Calculated properties

monolayer SnSe2 on a polar monolayer of α-In2Se3-type In2S3 (1×1 on 1×1 cells, the polar layer strained to fit, the polar layer's dipole towards SnSe2, which lies on its fourfold side) was studied in rev-vdW-DF2 (remark: not checked against measurements), where its VBM energy with the top-side vacuum level set to zero equals -5.717 eV and its conduction band minimum relative to the top vacuum level equals -5.443 eV. bilayer MoSe2 (bottom)/WSSe (top, S-W-Se going up) with stacking sequence AbA CaC (site letters run upward, cations lowercase and anions uppercase, layers constrained to equal in-plane lattice constants) was studied in r2SCAN+rVV10 (remark: not checked against measurements), where its vacuum-aligned VBM at Γ (upper-side vacuum) equals -4.727 eV, its layer 1 character of the valence-band maximum (bottom layer = 1) equals 53 %, its layer 2 character of the valence-band maximum (bottom layer = 1) equals 47 %, its E_CBM at K w.r.t. the vacuum above the top surface equals -3.636 eV, its wavefunction weight on layer 1 from the bottom at the conduction band edge E_c equals 0.00 % and its wavefunction weight on layer 2 from the bottom at the conduction band edge E_c equals 100 %. Within r2SCAN+rVV10, 8-layer 3R-WSe2 (AbA BcB CaC AbA BcB CaC AbA BcB) (stacking listed bottom to top, anions in uppercase) (remark: not checked against measurements) is found to have a vacuum-aligned VBM at Γ (upper-side vacuum) of -5.143 eV, a layer 1 character of the valence-band maximum (bottom layer = 1) of 0.00 %, a layer 2 character of the valence-band maximum (bottom layer = 1) of 0.00 %, a layer 3 character of the valence-band maximum (bottom layer = 1) of 0.00 %, a layer 4 character of the valence-band maximum (bottom layer = 1) of 2 % and a layer 5 character of the valence-band maximum (bottom layer = 1) of 10 %. Within HSE06 on r2SCAN+rVV10 geometries, an untwisted (0°) bilayer of HfSe2 atop GaSe with the bottom-to-top stacking sequence AbbA CaB (site letters run upward, cations lowercase and anions uppercase, layers constrained to equal in-plane lattice constants) (remark: not checked against measurements) is found to have a vacuum-aligned VBM at Γ (upper-side vacuum) of -6.098 eV, a layer 1 character of the valence-band maximum (bottom layer = 1) of 0.00 %, a layer 2 character of the valence-band maximum (bottom layer = 1) of 100 %, a vacuum-aligned CBM at M (top-side vacuum reference) of -4.821 eV, a wavefunction weight on layer 1 from the bottom at the conduction band edge E_c of 0.00 % and a wavefunction weight on layer 2 from the bottom at the conduction band edge E_c of 100 %.